Computed values

Within AM05, Sb on the Mn site ($\mathrm{Sb_{Mn}}$) in Heusler MnCo$_{2}$Sn (1/8 substitution) is found to have a density of states within about 0.4 eV of the Fermi energy of 0.463 states/eV per atom, a spin polarization around the Fermi energy of 24.33 %, a total spin moment m$_{s}$ of the cell of 38.17 μ_B and a largest atomic spin magnetic moment of 3.222 μ_B. Ti$_{2}$NbIn (P4/mmm) was studied in HSE, where its density of states within about 0.4 eV of the Fermi energy equals 0.752 states/eV per atom. Within r²SCAN, Sr$_{2}$Pd$_{4}$Zn$_{3}$Al (P-4m2) is found to have a density of states within about 0.4 eV of the Fermi energy of 0.393 states/eV per atom. Within HSE, Ga on the Co site ($\mathrm{Ga_{Co}}$) in Co$_{2}$HfSi$_{2}$ (I4/mmm) (1/10 substitution) is found to have a density of states within about 0.4 eV of the Fermi energy of 0.321 states/eV per atom. Within rev-vdW-DF2, TaMo3Se6Te2 (Cm) is found to have a density of states within about 0.4 eV of the Fermi energy of 0.381 states/eV per atom. Within optB86b-vdW, Ra$_{2}$ScPtO$_{6}$ (Fm-3m) is found to have a density of states within about 0.4 eV of the Fermi energy of 0.553 states/eV per atom. Within GGA-PBEsol, Ti$_{5}$NbC$_{2}$As$_{2}$ (Amm2) is found to have a density of states within about 0.4 eV of the Fermi energy of 0.459 states/eV per atom and an energy of mixing ΔE$_{mix}$ (reference states: Nb$_{3}$CAs and Ti$_{3}$CAs, both in space group Cmcm) of -9.577 meV per atom. Within LDA, Ir on the Al site ($\mathrm{Ir_{Al}}$) (11-fold site) in Cu$_{2}$Al$_{3}$ (P-3m1) (1/18 substitution) is found to have a density of states within about 0.4 eV of the Fermi energy of 0.235 states/eV per atom. TaV2C2 (R-3m) was studied in SCAN+rVV10, where its density of states within about 0.4 eV of the Fermi energy equals 0.506 states/eV per atom. Within HSE, B on the Te site ($\mathrm{B_{Te}}$) in NiAs-type scandium monotelluride (P6$_{3}$/mmc) (12.5% B-doped) is found to have a density of states within about 0.4 eV of the Fermi energy of 0.409 states/eV per atom. Within r²SCAN, Ti$_{2}$CuAl$_{3}$ (P3m1) is found to have a density of states within about 0.4 eV of the Fermi energy of 0.667 states/eV per atom. Within r²SCAN+SOC, Pb on the Al site ($\mathrm{Pb_{Al}}$) (next to 6 Al, 3 Hf and 3 Nb) in Hf$_{3}$NbAl$_{2}$C$_{2}$ (P3m1) (1/8 substitution) is found to have a density of states within about 0.4 eV of the Fermi energy of 0.297 states/eV per atom. Within r²SCAN+rVV10, Fe on the vanadium site ($\mathrm{Fe_{V}}$) in TaNb$_{4}$VN$_{6}$ (R3) (1/4 substitution) is found to have a density of states within about 0.4 eV of the Fermi energy of 0.208 states/eV per atom, a spin polarization around the Fermi energy of 2.25 %, a total spin moment m$_{s}$ of the cell of 2.665 μ_B and a largest atomic spin magnetic moment of 3.171 μ_B. Within rVV10, MoWSe6 (Amm2) is found to have a density of states within about 0.4 eV of the Fermi energy of 0.575 states/eV per atom, an isotropic shear modulus μ (Hill approximation) of 20.83 GPa, a modulus of elasticity (Hill average) of 52.15 GPa, a frequency of the highest optical mode at Γ in the computed cell of 333.7 cm-1, an energy of mixing ΔE$_{mix}$ (reference states: MoSe$_{3}$ and WSe$_{3}$, both in space group Cmcm) of 1.480 meV per atom and a VRH Poisson's ratio of 0.252. YPd$_{5}$Sn (P4/mmm) was studied in GGA-PBEsol, where its density of states within about 0.4 eV of the Fermi energy equals 0.220 states/eV per atom. Y$_{6}$C$_{2}$PS$_{3}$ (C2/m) was studied in TASK, where its density of states within about 0.4 eV of the Fermi energy equals 0.151 states/eV per atom. Ba substituting for Hf in Hf2Ge (I4/mcm) (1 in 16) was studied in r²SCAN, where its density of states within about 0.4 eV of the Fermi energy equals 0.531 states/eV per atom. Mo$_{3}$Ni (Pm-3n) was studied in r²SCAN, where its density of states within about 0.4 eV of the Fermi energy equals 1.054 states/eV per atom. Within LDA, Mg on the Zn site ($\mathrm{Mg_{Zn}}$) (9-fold site) in Y$_{3}$Zn$_{4}$Al$_{7}$ (C2/m) (1/12 substitution) is found to have a density of states within about 0.4 eV of the Fermi energy of 0.364 states/eV per atom. Within r²SCAN, Al on the Mg site ($\mathrm{Al_{Mg}}$) in MgLaNi$_{2}$P$_{2}$ (P-3m1) (1/4 substitution) is found to have a density of states within about 0.4 eV of the Fermi energy of 0.394 states/eV per atom. Within r²SCAN, Ba3CaSn2O9 (P-3m1) is found to have a density of states within about 0.4 eV of the Fermi energy of 0.819 states/eV per atom. Within GGA-PBEsol, P substituting for N (site 1 of 2) in Sc5N4 (R-3m) (25% P) is found to have a density of states within about 0.4 eV of the Fermi energy of 0.368 states/eV per atom. Within MS-B86bl, Y2Cu2Ge (C2/m) is found to have a density of states within about 0.4 eV of the Fermi energy of 0.610 states/eV per atom. Within EV93, the neutral Ag vacancy ($\mathrm{V_{Ag}}$) in Mg$_{4}$La$_{2}$PtAg (Amm2) (32-atom host supercell) is found to have a density of states within about 0.4 eV of the Fermi energy of 0.641 states/eV per atom. Within r²SCAN, Y$_{6}$Co$_{2}$Zn (Immm) is found to have a density of states within about 0.4 eV of the Fermi energy of 0.974 states/eV per atom. Within vdW-DF3-opt2, the neutral Cu vacancy ($\mathrm{V_{Cu}}$) in Sc$_{2}$IrCu (Fm-3m) (32-atom host supercell) is found to have a density of states within about 0.4 eV of the Fermi energy of 0.631 states/eV per atom. L12 MnNi3 (Pm-3m) was studied in AM05, where its density of states within about 0.4 eV of the Fermi energy equals 1.169 states/eV per atom, its spin polarization around the Fermi energy equals 18.28 % and its largest atomic spin magnetic moment equals 3.023 μ_B. In experiments on MnNi3 (Pm-3m), the ordered moment is 3.18 μB (for Mn, ordered alloy, average Mn moment). Bi on the Ru site ($\mathrm{Bi_{Ru}}$) (site 1 of 2) in Ba$_{4}$Ru$_{3}$O$_{10}$ (Cmce) (1/6 substitution) was studied in WC, where its density of states within about 0.4 eV of the Fermi energy equals 0.421 states/eV per atom, its spin polarization around the Fermi energy equals -21.17 %, its total spin moment m$_{s}$ of the cell equals 7.919 μ_B and its largest atomic spin magnetic moment equals 1.448 μ_B. A neutral H interstitial in Hf4PdCu (P4/mmm) (54-atom cell) was studied in r²SCAN+SOC, where its density of states within about 0.4 eV of the Fermi energy equals 0.618 states/eV per atom. Within HISS, the neutral Ga vacancy ($\mathrm{V_{Ga}}$) (12-fold site) in LaCu$_{4}$Ga$_{6}$ (P-6m2) (33-atom host supercell) is found to have a density of states within about 0.4 eV of the Fermi energy of 0.232 states/eV per atom. Within LDA, CaAgZn$_{4}$ (F-43m) is found to have a density of states within about 0.4 eV of the Fermi energy of 0.402 states/eV per atom. Within HSE, Zr on the Ti site ($\mathrm{Zr_{Ti}}$) (next to 8 Fe) in Ti$_{4}$Fe$_{3}$Ni (Pmmm) (1/16 substitution) is found to have a density of states within about 0.4 eV of the Fermi energy of 0.501 states/eV per atom.